With DFT-r2SCAN, we obtain for a neutral vacant barium site in Ba2 Ga5 In1 Sr3 in P-6m2, No. 187 (33-atom host supercell, chemical potentials taken from the elemental phases) a formation energy E_f of 1.33 eV.
With DFT-HSE06, we obtain for a neutral Ga interstitial in Mg14CrGa in P-6m2 (32-atom cell, from the pure elements) (remark: doubtful: it includes the strain energy of another functional's geometry) a formation energy E_f of 1.61 eV.
With DFT-r2SCAN, we obtain for a neutral Si-on-Ge antisite in Si4C3Ge in Pm (32-atom cell, from the pure elements) a formation energy E_f of -0.30 eV.
Calculations on a neutral vacant tin site (site 2 of 3) in Au1 Ba2 Pd3 Sn4 in P-4m2, No. 115 (30-atom host supercell, chemical potentials taken from the elemental phases) with DFT-PBEsol yield a formation energy E_f of 2.07 eV.
Calculations on a neutral barium interstitial in Ba6 Pt1 S5 in C2/m, No. 12 (36-atom host supercell, chemical potentials taken from the elemental phases) with DFT-r2SCAN yield a formation energy E_f of 3.07 eV.
With DFT-PBEsol, we obtain for a neutral Pt vacancy (site 3 of 5) in RhPt12In3 in P4/mmm (32-atom cell, from the pure elements) a formation energy E_f of 1.18 eV.
Calculations on a neutral indium interstitial in As2 In3 P1 in Cm, No. 8 (36-atom host supercell, chemical potentials taken from the elemental phases) with DFT-PBEsol (remark: doubtful) yield a formation energy E_f of 1.69 eV.
Calculations on a neutral vacant indium site in In2 La1 Mg1 Zn1 in I-4m2, No. 119 (25-atom host supercell, chemical potentials taken from the elemental phases) with SOGGA (remark: doubtful: it includes the strain energy of another functional's geometry) yield a formation energy E_f of 0.97 eV.
With DFT-PBEsol, we obtain for neutral antisite nickel on the phosphorus sublattice in Ba1 Ni1 P2 Ti1 in I-4m2, No. 119 (25-atom host supercell, chemical potentials taken from the elemental phases) a formation energy E_f of 3.20 eV.
Calculations on the neutral hydrogen interstitial in F7 Fr1 Tl2 in Cmmm, No. 65 (30-atom host supercell, chemical potentials taken from the elemental phases) with r2SCAN-L (remark: doubtful: it includes the strain energy of another functional's geometry) yield a formation energy E_f of 2.17 eV.
Calculations on the neutral boron interstitial in Ag4 Au1 In7 in Amm2, No. 38 (24-atom host supercell, chemical potentials taken from the elemental phases) with DFT-PBEsol yield a formation energy E_f of 1.77 eV.
With DFT-HSE06, we obtain for a neutral La vacancy (site 2 of 2) in La5AlSe8 in I-4 (28-atom cell, from the pure elements) (remark: doubtful: it includes the strain energy of another functional's geometry) a formation energy E_f of 3.50 eV.